Formula & System & Theory & Remark & ¹⁷O quadrupole coupling constant (C_Q) [MHz] \\
\hline
underdense amorphous InGaZnO4 of density 5.24 g/cm³ & O atom (bonded to 1 In and 2 Ga at 1.86 to 2.03 Å), non-defective cell, melt-quench realization 4 & LAK on r²SCAN geometries & such values missed their lab check; a learned potential made the glass & 4.77 \\